{"compound": "Al2AsN", "space_group": "P-4m2, no. 115", "method": "GGA-PBE", "formation enthalpy [eV per atom]": -0.57}